Simulation summary

crystal	system	functional	remark	(-1/-2) charge transition level above the VBM of 4H-SiC [eV]
C on Si's site near the interface of nitrided SiO2 on the polar faces of 4H-SiC	1.1 Å into the 4H-SiC from interface 2, the C face, (000-1), of 4H-SiC against nitrided SiO2, at a site bonded to 2 C + 2 N	TASK	one site in one model; the same calculation in HSE06 missed its lab check	2.16